Calculated properties

With r2SCAN ΔSCF on r2SCAN+rVV10 geometries, we obtain for a surface Mo atom (bonded to H and 10 Mo, and to C and Al of the adsorbate; 0.1 Å above the adsorbate-free surface's top heavy atom; one of 3 alike) beside intact adsorbed AlEt3 on bare Mo(110) (coverage 0.89 per nm²) (remark: its lab check passed, but had no case like this; at best metastable, as a reacted form is lower) a Mo 3d5/2 binding energy (referenced to the Fermi level, calibrated to one measured line) of 227.78 eV, a binding energy offset of the molybdenum 3d5/2 photoemission peak from the substrate's own peak of -0.11 eV, an initial-state contribution to the substrate-referenced molybdenum 3d5/2 binding-energy shift of 0.00 eV and a final-state contribution to the Mo 3d5/2 core-level shift relative to the substrate peak of -0.11 eV.